| Crystal | Symmetry | System | Theory | Remark | Isotropic ²⁷Al hyperfine coupling a [MHz] | Axial ²⁷Al hyperfine coupling b (A∥ = a + 2b) [MHz] |
|---|---|---|---|---|---|---|
| wurtzite AlN | P63mc | Be on Al's site, charge 0, spin 1/2, about C3v symmetry, nucleus: Al with 4 N at 1.87 to 1.90 Å, 1.89 Å from the atom with the most spin, mean of 3 alike | r2SCAN on HSE06 geometries | the isotropic part lacks core polarization | -27.2 | 0.77 |
| sapphire (Al2O3) | - | Sc substituting for Al (Sc_Al), charge +1, spin 1/2, about C1 symmetry, nucleus: Al with 6 O at 1.82 to 1.99 Å, 1.86 Å from the atom with the most spin | PBEsol on HSE06 geometries | the isotropic part lacks core polarization | -15.0 | 0.36 |